Computed values

InS, freestanding sheet, fixed InSe cell
functional: PW91+SOC
ionisation energy: 5.7 eV

Sb2OS2, sheet, +1.2% uniaxial strain in its plane, at right angles to a shortest lattice vector
functional: PBEsol
ionisation energy: 5.4 eV

BiSbSTe2, sheet
functional: PBEsol
remark: doubtful
ionisation energy: 5.0 eV

MoS2, freestanding sheet
functional: revPBE
ionisation energy: 5.8 eV

GeSe, freestanding sheet, in-plane εxx = εyy = -1.5%
functional: HSE06
ionisation energy: 4.5 eV

HfO2S3SeZr, freestanding sheet, in-plane εxx = εyy = +2%
functional: PBE
remark: doubtful
ionisation energy: 5.5 eV

GeHgS2, freestanding sheet
functional: PBE
remark: doubtful
ionisation energy: 5.8 eV

BiSbSe3, sheet
functional: revPBE
ionisation energy: 5.5 eV